Calculated properties

[the study of doping limits (r²SCAN, against HSE06's band edges)] yttrium gallium garnet (YGG): n-type doping limit below the CBM = 0.06 eV, p-type doping limit above the VBM = 1.01 eV
[r²SCAN] ZrIrSb (F-43m): total magnetic moment per atom = 0.00 Bohr magnetons per atom